| crystal | space group | method | result |
|---|---|---|---|
| La<sub>5</sub>RbO<sub>5</sub>Te<sub>3</sub> | P4/nmm | r²SCAN | magnetic moment 0.00 μB per atom |
| CsScTe<sub>2</sub> (cesium scandium telluride) | P6<sub>3</sub>/mmc | the study of doping limits (r²SCAN+rVV10, against HSE06's band edges) | p-type doping limit above the valence-band top -0.69 eV; n-type doping limit below the conduction-band bottom -0.51 eV |